Calculations on Ni2Pt5O12 (P2/m) with r2SCAN+U yield a calculated least direct gap of 1.51 eV.
Calculations on the (10-13) surface plane of Br1 K2 (P6_3/mmc) with r2SCAN+rVV10 yield a surface energy of 0.19 J/m2.
With DFT (r2SCAN), we obtain for Cs2PdAuI5 (P4/mmm) a magnetic moment of 0.00 μB/atom.
Calculations on CoIr2B2 (R-3m) with DFT (r2SCAN) yield a formation energy of -0.13 eV/atom.
With DFT (r2SCAN), we obtain for the (101) surface of RhIr3Si2 (P-4m2) a surface energy of 2.18 J/m2.
With r2SCAN+rVV10, we obtain for La3 Mg1 O1 (Pm-3m) a density of 5.72 g/cm³, an energy above competing phases of -32 meV/atom, a cohesive energy of 4.80 eV/atom and a states at Fermi level of 0.70 per eV per atom.
With r2SCAN+rVV10, we obtain for the (100) surface plane of B4 C5 K2 N3 (Amm2) a surface energy of 0.08 J/m2.
With hybrid DFT (HSE06), we obtain for N2 Po1 Zr2 (Pnma) a calculated band gap of 1.14 eV.
With DFT (r2SCAN), we obtain for Hf1 N5 Y4 (I4) a shear modulus of 138 GPa and a Young's modulus of 331 GPa.
With HSEsol, we obtain for Ba1 Lu2 Te4 (Pnma) a calculated least direct gap of 1.21 eV, a calculated band gap with spin-orbit coupling of 0.95 eV, a density of 7.09 g/cm³ and an energy above competing phases of -43 meV/atom.
Calculations on the (21-34) surface plane of Bi1 La7 O12 (R-3) with r2SCAN+rVV10 (remark: a learned potential puts a cut that couldn't be used 0.10 J/m² lower) yield a semilocal electron affinity of 0.55 eV and a semilocal ionisation energy of 3.64 eV.
With band alignment in G0W0 (on r2SCAN's bands), we obtain for the (001) surface plane of tetragonal BiOCl an ionisation energy by G0W0 of 8.73 eV and an electron affinity by G0W0 at the most stable face of 4.70 eV.
With DFT (r2SCAN), we obtain for brannerite-type MgV2O6 an electronic permittivity by r2SCAN of 4.67.
With DFT (r2SCAN), we obtain for NaSr5GeSe5 (P-42m) a magnetic moment of 0.00 μB/atom.
Calculations on Mg1 O7 Ti3 (P-1) with hybrid DFT (HSE06) yield a calculated band gap of 4.28 eV.
Calculations on ThAu2Si2 (I4/mmm) with DFT (r2SCAN) yield a calculated band gap of 0.00 eV.